Q: What does rev-vdW-DF2//r2SCAN+rVV10 give for an inhibitor layer of chlorotrimethylsilane (bound by SiMe3Cl + H* → SiC3H9* + HCl) on a-SiO2 with a surface OH coverage of 4.1 per nm² (1.45 nm² cell) (remark: r2SCAN+rVV10 missed its lab check on layers' densities and losses; one patch of a glass that a learned potential made; the slab has a lower form; this layer may not form)?
A: The reaction energy per newly adsorbed molecule as the surface density rises from 0 to 0.7 molecules/nm² is -0.31 eV, the reaction energy per newly adsorbed molecule as the surface density rises from 0.7 to 1.4 molecules/nm² is -0.31 eV, the reaction energy per newly adsorbed molecule as the surface density rises from 1.4 to 2.1 molecules/nm² is -0.07 eV, the reaction energy per newly adsorbed molecule as the surface density rises from 2.1 to 2.8 molecules/nm² is 0.13 eV and the reaction energy per newly adsorbed molecule as the surface density rises from 2.8 to 3.4 molecules/nm² is 0.43 eV.

Q: What does r2SCAN+rVV10 give for an inhibitor layer of butanoic acid (bound by nPrCOOH → C4H7O2* + ½ H2) on Cu(111) (clean surface) (1.48 nm² cell) (remark: this method missed its lab check on layers' densities and losses)?
A: The reaction energy per newly adsorbed molecule as the surface density rises from 4 to 4.7 molecules/nm² is -1.08 eV, the reaction energy per newly adsorbed molecule as the surface density rises from 4.7 to 5.4 molecules/nm² is -1.15 eV, the reaction energy per newly adsorbed molecule as the surface density rises from 5.4 to 6.1 molecules/nm² is -0.45 eV and the reaction energy per newly adsorbed molecule as the surface density rises from 6.1 to 6.7 molecules/nm² is 0.44 eV.

Q: What does rev-vdW-DF2//r2SCAN+rVV10 give for an inhibitor layer of acetylacetone (enol) (bound by Hacac → C5H7O2* + ½ H2) on bare TiN(100) slab (1.78 nm² cell) (remark: r2SCAN+rVV10 missed its lab check on layers' densities and losses; its electronic state is in doubt)?
A: The reaction energy per newly adsorbed molecule as the surface density rises from 0 to 0.6 molecules/nm² is -1.87 eV, the reaction energy per newly adsorbed molecule as the surface density rises from 0.6 to 1.1 molecules/nm² is -2.01 eV, the reaction energy per newly adsorbed molecule as the surface density rises from 1.1 to 1.7 molecules/nm² is -2.09 eV, the reaction energy per newly adsorbed molecule as the surface density rises from 1.7 to 2.2 molecules/nm² is -2.08 eV, the reaction energy per newly adsorbed molecule as the surface density rises from 2.2 to 2.8 molecules/nm² is -1.99 eV and the reaction energy per newly adsorbed molecule as the surface density rises from 2.8 to 3.4 molecules/nm² is -1.48 eV.

Q: What does rev-vdW-DF2 give for an ordered monolayer of the carboxylic acid C9H18O2 (R-COOH → RCOO* + H*, R = octyl, H* on a surface anion) on bare (-111) surface of the monoclinic polymorph of ZrO2 (remark: not checked against measurements; a small difference, which magnifies errors)?
A: The ΔE per added molecule (2.25 → 4.51 molecules/nm², ΔE < 0 favorable) is -2.0 eV.

Task: estimate the BEEF-vdW on rev-vdW-DF2 geometries result for an ordered monolayer of the phosphonic acid C11H25O4P (R-PO(OH)2 → RPO3H* + H*, R = 11-hydroxyundecyl, H* on a surface anion) on bare (-111) surface of the monoclinic polymorph of HfO2 (remark: not checked against measurements; a small difference, which magnifies errors; at one density or more, a proton has passed between the heads, so the equation gives their average form; at one density or more, protons moved, so the layer isn't quite the equation's product).
Answer: ΔE per added molecule (2.29 → 4.58 molecules/nm², ΔE < 0 favorable) -1.6 eV

Q: What does optB88-vdW//r2SCAN+rVV10 give for an inhibitor layer of butyl(dimethylamino)dimethylsilane (bound by SiMe2(nBu)(NMe2) → SiC8H20N* + ½ H2) on Mo(110) (clean surface) (1.54 nm² cell) (remark: r2SCAN+rVV10 missed its lab check on layers' densities and losses; its electronic state is in doubt)?
A: The reaction energy per newly adsorbed molecule as the surface density rises from 2 to 2.6 molecules/nm² is -0.47 eV.

Task: estimate the r2SCAN+rVV10 on rev-vdW-DF2 geometries result for an ordered monolayer of the carboxylic acid C7H6O2 (R-COOH → RCOO* + ½ H2, R = phenyl) on bare W(110) (remark: not checked against measurements; a small difference, which magnifies errors).
Answer: ΔE per added molecule (4.04 → 4.72 molecules/nm², ΔE < 0 favorable) -3.0 eV

Q: What does r2SCAN+rVV10 on rev-vdW-DF2 geometries give for an ordered monolayer of the carboxylic acid C7H6O2 (R-COOH → RCOO* + ½ H2, R = phenyl) on adsorbate-free Ru(0001) surface (remark: not checked against measurements; a small difference, which magnifies errors)?
A: The ΔE per added molecule (3.17 → 3.97 molecules/nm², ΔE < 0 favorable) is -2.5 eV and the ΔE per added molecule (3.97 → 4.54 molecules/nm², ΔE < 0 favorable) is -1.7 eV.

Q: What does r2SCAN+rVV10 give for an inhibitor layer of (dimethylamino)trimethylsilane (bound by SiMe3(NMe2) → SiMe3(NMe2)*) on Al2O3 (amorphous, 7.2 surface F per nm²) (1.11 nm² cell) (remark: this method missed its lab check on layers' densities and losses; one more molecule would fit; one patch of a glass that a learned potential made; the slab has a lower form)?
A: The reaction energy per newly adsorbed molecule as the surface density rises from 0 to 0.9 molecules/nm² is -1.90 eV and the reaction energy per newly adsorbed molecule as the surface density rises from 0.9 to 1.8 molecules/nm² is -0.71 eV.

Task: estimate the rev-vdW-DF2 result for an ordered monolayer of the thiol C6H6S (R-SH → RS* + H*, R = phenyl, H* on a surface anion) on clean anatase TiO2(101) surface (remark: not checked against measurements; a small difference, which magnifies errors; at one density or more, protons moved, so the layer isn't quite the equation's product).
Answer: ΔE per added molecule (2.58 → 3.45 molecules/nm², ΔE < 0 favorable) -0.2 eV

Task: estimate the rev-vdW-DF2 result for an ordered monolayer of the thiol C2H6S (R-SH → RS* + H*, R = ethyl, H* on a surface anion) on bare (111) surface of Cu2O (remark: not checked against measurements; a non-stoichiometric surface may be more stable; a small difference, which magnifies errors; at one density or more, the molecules pull a cation off the surface, and may etch it; at one density or more, includes a rearrangement of the surface).
Answer: ΔE per added molecule (3.23 → 4.84 molecules/nm², ΔE < 0 favorable) -1.8 eV

Task: estimate the ωB97M-V//r2SCAN+rVV10 result for an inhibitor layer of (dimethylamino)trimethylsilane (bound by SiMe3(NMe2) + H* → SiC3H9* + C2H7N) on amorphous WO3 with an OH density of 4.1 nm⁻², as a model of native W oxide (1.46 nm² cell) (remark: r2SCAN+rVV10 missed its lab check on layers' densities and losses; one patch of a glass that a learned potential made; sensitive to the site).
Answer: reaction energy per newly adsorbed molecule as the surface density rises from 0 to 0.7 molecules/nm² -1.24 eV, reaction energy per newly adsorbed molecule as the surface density rises from 0.7 to 1.4 molecules/nm² -1.15 eV, reaction energy per newly adsorbed molecule as the surface density rises from 1.4 to 2 molecules/nm² -1.15 eV, reaction energy per newly adsorbed molecule as the surface density rises from 2 to 2.7 molecules/nm² -0.41 eV and reaction energy per newly adsorbed molecule as the surface density rises from 2.7 to 3.4 molecules/nm² 0.69 eV

Q: What does ωB97M-V//r2SCAN+rVV10 give for an inhibitor layer of pivalic acid (bound by tBuCOOH + NH2* → C5H9O2* + NH3) on amorphous Si3N4 surface with 4.3 NH2 nm⁻² and 4.3 NH nm⁻² (1.16 nm² cell) (remark: r2SCAN+rVV10 missed its lab check on layers' densities and losses; one patch of a glass that a learned potential made; the slab has a lower form)?
A: The reaction energy per newly adsorbed molecule as the surface density rises from 0 to 0.9 molecules/nm² is -0.93 eV, the reaction energy per newly adsorbed molecule as the surface density rises from 0.9 to 1.7 molecules/nm² is -0.83 eV, the reaction energy per newly adsorbed molecule as the surface density rises from 1.7 to 2.6 molecules/nm² is -0.69 eV, the reaction energy per newly adsorbed molecule as the surface density rises from 2.6 to 3.4 molecules/nm² is -0.46 eV and the reaction energy per newly adsorbed molecule as the surface density rises from 3.4 to 4.3 molecules/nm² is 2.11 eV.